Within WC, the (110) surface of Pb₄SnS₅ (I4/m) (thickness t = 19.7 Å) is found to have a calculated smallest valence-to-conduction band gap at the same k-point of 0.378 eV.
The (11-20) surface of YAlCO (P6₃mc) (thickness t = 3.4 Å) was studied in hybrid DFT (HSE06), where its calculated smallest valence-to-conduction band gap at the same k-point equals 2.293 eV.
Within hybrid DFT (HSE06), Fr₂AgAuCl₆ (I4/mmm) is found to have a calculated smallest valence-to-conduction band gap at the same k-point of 1.949 eV and a hole conductivity effective mass (directional harmonic mean) of 0.616 m0.
Within HISS, an atomically thin sheet of YInI₆ (C2) (3L) is found to have a calculated smallest valence-to-conduction band gap at the same k-point of 3.047 eV.
The (100) surface of InGa4As2Sb3 (I-4m2) (4.3 Å film) was studied in TM, where its calculated smallest valence-to-conduction band gap at the same k-point equals 0.628 eV.
Within HISS, the (001) surface of KTcO₃ (P2₁/m) (thickness t = 6.5 Å) is found to have a calculated smallest valence-to-conduction band gap at the same k-point of 3.625 eV.
The (010) surface of Cs₂PbSn₂Te₄ (C2/m) (thickness t = 8.8 Å) was studied in hybrid DFT (HSE06), where its calculated smallest valence-to-conduction band gap at the same k-point equals 1.559 eV.
Within HSE12, the (010) surface of CaAgSb (Pnma) (thickness t = 9.1 Å) is found to have a calculated smallest valence-to-conduction band gap at the same k-point of 1.041 eV.